First-principles data

[HSE] wurtzite AlN [P63mc], Sc on Al's site next to a vacancy of Al, net spin 2 μB at charge +1 and 3 μB at charge 0, in a metastable form at charge 0 (remark: the spin is unsure; may be a broken-symmetry spin state; the pair isn't bound at some charges; such values missed their lab check): PL band width W(0 K) for electron capture by the +1 state = 0.42 eV
[HISS] 3C-silicon carbide [F-43m], Co_Si center, net spin 4 μB at charge -1 and 3 μB at charge -2 (remark: the spin is unsure; such values missed their lab check): full width at half maximum of the emission band at 0 K for hole capture at charge -2 = 0.39 eV